DFT results

tin(IV) sulfide (SnS₂) (I4̄2d), (110) surface, film thickness 6.1 Å by PBE (remark: doubtful: it includes the strain energy of another functional's geometry) → surface energy 0.31 J/m2
W2SSe3 (P3m1), neutral Li interstitial, 24-atom cell, from the pure elements by PBE+D3(BJ) → formation energy -0.33 eV
Ca4P2O (I4/mmm) by PBEsol → volume 21.2 Å³/atom
titania (TiO₂) (C222₁), Vac_Ti (q = 0), O-rich limit, 36-atom supercell by PBEsol (remark: doubtful: it includes the strain energy of another functional's geometry) → formation energy 5.93 eV
hafnium tetrachloride (HfCl₄) (P1̄), Vac_Cl (q = 0) (2-fold site), 30-atom supercell by PBE+D3(BJ) → mean outward shift of the defect site's first shell of neighbours -0.042 Å, largest shift of a host atom 0.766 Å
AlNW₂(101̄0) (P6₃/mmc), film thickness 4.9 Å by r2SCAN (remark: doubtful: it includes the strain energy of another functional's geometry) → surface energy 2.16 J/m2
BaCd2Sb2 (P-3m1), neutral Sb vacancy, 30-atom cell by PBEsol → mean outward shift of the defect site's first shell of neighbours -0.293 Å, largest shift of a host atom 0.639 Å
cubic perovskite caesium cadmium bromide, Au_Cd, dopant: Au, 25% by r²SCAN+rVV10 → net spin moment of the cell 1 μB, largest spin moment on one atom 0.357 μB
GeO₆Si₂ (C2), N_O (site 2 of 3), dopant: N, 16.7% by HSE06@PBE → theoretical widest gap near the Fermi level 2.784 eV, theoretical gap between filled and empty levels 2.779 eV, net spin moment of the cell 1 μB, largest spin moment on one atom 0.296 μB
SiC (I-4m2), neutral Li interstitial, under +1% of biaxial strain in the (001) plane, 32-atom cell, Si-rich by SevenNet-0 (machine-learned potential) → formation energy 1.22 eV
S₂Se₂SnTi (C2/m), two-dimensional structure, thickness 1 layer by LDA → cleavage energy 0.22 J/m2
Ge₂IrPt(100) (Pmn2₁), film thickness 7.4 Å by r2SCAN → density of states within about 0.4 eV of the Fermi level 0.477 states/eV per atom
tetragonal tungsten(VI) oxide (P4/ncc), Ta_W, sublattice concentration 1/8 by AM05 → substitution energy -0.64 eV
Sn3Ge4Si3 (Cm), Al substituting for Si (site 2 of 3), 1 in 9 by r2SCAN → lattice constant a 13.75 Å, lattice constant b 4.155 Å, lattice constant c 10.18 Å, mean distance from the doped site to its 4 nearest neighbours 2.579 Å, change in volume per atom 0.598 %
GeN₄Si₂ (P2₁/m) by HSE06 → theoretical widest gap near the Fermi level 5.079 eV, theoretical gap between filled and empty levels 5.079 eV
wurtzite GaN (P63mc), (10-10) surface, 11.0 Å film by PBEsol → surface energy 1.78 J/m2
BrCu₄I₃ (P4̄3m) by GFN1-xTB (tight binding) → longitudinal speed of sound in a polycrystal 3.792 km/s, transverse speed of sound in a polycrystal 1.785 km/s, elastic Debye temperature 195.9 K
MoW₂(101̄0) (P3̄m1), film thickness 3.8 Å by MACE-MPA-0 (machine-learned potential) → surface energy 3.33 J/m2
HfNbO₄(001) (I4₁/a), film thickness 5.2 Å by WC → work function 3.69 eV
AlInN₂, (010)-cut slab, around 12 Å in thickness, indices relative to the ordered structure's axes, outermost In exchanged for Sc by PBEsol → electron affinity 2.32 eV
stannite CZGS, Vac_Zn (q = 0), 32-atom supercell by PBEsol (remark: doubtful: the moment doesn't fit the electron count, so bands are partly filled on this k-mesh) → net spin moment of the cell 0.725 μB, largest spin moment on one atom 0.042 μB
TaNbW2S8 (Pmm2) by r²SCAN+rVV10 (remark: doubtful: it includes the strain energy of another functional's geometry) → formation energy -1.09 eV/atom
LiCl (Immm), neutral Cl vacancy, under +1.5% of biaxial strain in the (110) plane, 54-atom cell, Cl-rich by PBE (remark: doubtful: it includes the strain energy of another functional's geometry) → formation energy 4.51 eV
cobalt monoboride (CoB) (Pnma), (001) surface, film thickness 7.8 Å by MACE-MPA-0 (machine-learned potential) → surface energy 2.58 J/m2